bare Al(100) surface, recoil ejection of Al from the surface, kick along the outward normal to Al, 12 Al-Al bonds to the surface, 2.03 Å below the highest atom, 1.27 nm² cell at 0 K / r²SCAN molecular dynamics (remark: not checked against measurements) / outward kinetic energy of the emitted aluminum atom far from the surface, estimated for a recoil of 12.36 eV: 0.68 eV / outward kinetic energy of the emitted aluminum atom far from the surface, estimated for a recoil of 13.76 eV: 2.55 eV / outward kinetic energy of the emitted aluminum atom far from the surface, estimated for a recoil of 17.2 eV: 6.44 eV